Calculated properties

formula	symmetry	case	theory	remark	segregation energy at the site closest to the fault plane (negative = bound) [eV]
Ge	P6₃/mmc, hexagonal	Sb substituting for Ge at the I3-type (T2) stacking fault on the (0001) plane, charge +1	HSE06 on r2SCAN geometries (VASP)	not checked against measurements	0.007